Simulation summary

Sr4In6O12Te in I-43m, No. 217 by DSH → computed energy gap 3.35 eV
KTaSe2 in P-6m2 by PBEsol (remark: doubtful) → εs 13.6
Fe5S4 in I4/m by PBEsol → elastic stiffness constant C13 106.7 GPa, elastic stiffness constant C33 281.5 GPa, elastic stiffness constant C44 88.35 GPa, largest local spin magnetic moment μ_spin 0.944 Bohr magnetons, VRH Poisson's ratio 0.294, polycrystalline longitudinal sound velocity 6.375 km/s
Sc4Au6CuAg in I4mm, No. 107 by PBEsol → formation energy from the elements -0.73 eV/atom
Sn5Ge4Si in R3m, No. 160 by r2SCAN-L → formation energy from the elements 0.12 eV/atom
Au3AlRh2S6 in C2/m by PBEsol → ⟨ε∞⟩ 11.84, long-wavelength index of refraction (isotropic average) 3.441
Sc2InGaN4 in Cmmm, +3.6% biaxial strain in the (100) plane by WC → computed energy gap 0.00 eV
PdAl in R-3m by PBEsol → computed energy gap 0.00 eV
KCdP in P-6m2, No. 187 by RPA@r2SCAN → formation energy from the elements -0.40 eV/atom
RbNa2Sc3Se6 in Cm, No. 8 by r²SCAN → mass per unit volume 4.072 g/cm³, average nearest-neighbor distance ⟨dNN⟩ 2.803 Å, cell length a 6.848 Å, b lattice parameter 11.86 Å, c-axis length 7.778 Å, lattice parameter β (conventional cell) 107.1 deg
GeSi6C7 in I-4m2, No. 119 by PET-OMAD-S (machine-learned potential) → polycrystalline shear modulus in the Voigt-Reuss-Hill approximation 167.0 GPa, VRH Young's modulus 395.2 GPa, elastic stiffness constant C11 464.2 GPa, elastic stiffness constant C12 29.91 GPa, elastic stiffness constant C13 131.0 GPa, elastic stiffness constant C33 358.9 GPa
RhGa in Pm-3m, on the lattice of CoGa by PBEsol+DMFT → largest paramagnetic-state d-shell local moment at long times 0.000 Bohr magnetons, largest instantaneous d-shell moment m_inst 1.129 Bohr magnetons, quasiparticle mass renormalisation 1.057
AgHg2InSe3S in Cm, No. 8 by MACE-MPA-0+D3(BJ) (machine-learned potential) → volume 27.7 Å^3/atom
Ru2TiMoSi4 in Pm, No. 6 by HSE06 (remark: doubtful: it includes the strain energy of another functional's geometry) → formation energy from the elements -0.54 eV/atom
Hf2TiGeO8 in Cmm2 by PBEsol (remark: without LO-TO splitting) → top zone-centre optical mode 798 cm^-1
SrPdRuGe2 in I-4m2, No. 119, constrained to the SrNiRuGe2 lattice by HISS → computed energy gap 0.00 eV
In2Al3N5 in R-3m, No. 166, uniaxial strain ε = -1% along [11-20] by PET-OMAD-S (machine-learned potential) → volume 9.9 Å^3/atom
CoNi2Ge3 in P4/mmm, No. 123 by r²SCAN → min. optical phonon freq. at Γ (imag. as negative) 56.09 cm^-1
NbPd2 in C2/m, No. 12 by AM05 → density of states within about 0.4 eV of the Fermi energy 0.629 states/eV per atom
Sr4PbTe5 in I4/mmm, No. 139 by PBEsol → hole eff. mass (directional harmonic avg.) 0.209 m0, polycrystalline shear modulus in the Voigt-Reuss-Hill approximation 21.73 GPa, VRH Young's modulus 54.59 GPa, elastic stiffness constant C11 66.04 GPa, elastic stiffness constant C12 36.36 GPa
Mg2AuAg in Fm-3m, No. 225, initial structure: I4/mmm by PBEsol → electron-phonon coupling constant λ 0.268, electronic mean free path ℓ at 300 K 21.93 nm
CaLa2AuAl3Ge2 in Amm2 by PET-OMat-S (machine-learned potential) → volume 22.6 Å^3/atom
GaB3N2Sb2 in Imm2 by vdW-DF-cx (remark: doubtful: it includes the strain energy of another functional's geometry) → formation energy from the elements 0.37 eV/atom
Ta4Hf3NbC4 in P1, No. 1 by PBEsol → polycrystalline longitudinal sound velocity 5.174 km/s, transverse sound velocity vt of the polycrystalline aggregate 2.839 km/s, θD^el 387.5 K
Zn3SbI3 in Pm, No. 6 by PBEsol (remark: without LO-TO splitting) → top zone-centre optical mode 245 cm^-1
RuIn3 in P42/mnm, No. 136, strained +2.4% in shear between [001] and [110] by LDA (VWN) → computed energy gap 0.21 eV
SrLaAg2Bi2 in P-3m1 by PET-MAD-S 1.6 (machine-learned potential) → polycrystalline shear modulus in the Voigt-Reuss-Hill approximation 21.63 GPa, VRH Young's modulus 55.49 GPa, elastic stiffness constant C11 88.43 GPa, elastic stiffness constant C12 41.67 GPa, elastic stiffness constant C13 25.41 GPa, elastic stiffness constant C33 47.58 GPa
GePtO4 in I41md, No. 109 by DSH → computed energy gap 3.64 eV
Al4PAsSb2 in R3m, No. 160, strained +2.4% in shear between [1-100] and [11-20] by PBEsol → strain energy 1.681 meV atom⁻¹, shear stress 0.889 GPa
La2Ag2Al in Immm, No. 71, constrained to the Ca2Ag2Al lattice by SevenNet-0 (machine-learned potential) (remark: without LO-TO splitting) → top zone-centre optical mode 248 cm^-1
AgCuAsO4 in I-4, No. 82, strained +1.5% in shear between [100] and [001] by PBEsol (remark: without LO-TO splitting) → top zone-centre optical mode 740 cm^-1
Co4Ga3Ge in P4/mmm, No. 123 by HSE06 → density of states within about 0.2 eV of the Fermi energy 0.317 states/eV per atom, electron spin polarization in an energy window around EF -16.57 %, largest local spin magnetic moment μ_spin 1.075 Bohr magnetons